Simulation summary

Task: estimate the HSE result for zinc in an interstitial position (Znᵢ) in tetragonal tin(II) oxide.
Answer: distance from the Zn atom to its nearest neighbour, Sn (charge +2) 2.51 Å